Co5Ni4Pt in P1 was studied in r²SCAN, where its mean Bader charge (Co) equals 0.19 e, its mean Bader charge (Ni) equals -0.03 e and its mean Bader charge (Pt) equals -0.82 e. Ca3Ag7Zn2 in R-3m was studied in r²SCAN, where its shear modulus equals 17.9 GPa, its Young's modulus equals 49.5 GPa, its Poisson ratio equals 0.38, its density equals 6.75 g/cm³, its hydrostatic bulk modulus equals 67.7 GPa and its universal anisotropy index equals 0.73. Tl2Mg3Br8 in C2/m was studied in HSE06, where its computed band gap equals 4.61 eV. Within r2SCAN shifted to the HSE06 gap, Sr2MgMoO6 in C2/m is found to have an onset of direct absorption at 1 per μm of 3.81 eV, a computed onset above band gap of 0.27 eV, an onset of direct absorption at 10 per μm of 4.16 eV, a direct absorption at 589 nm of 0.00 per μm and an efficiency of an ideal solar cell 0.5 μm thick by direct absorption of 0.4 %.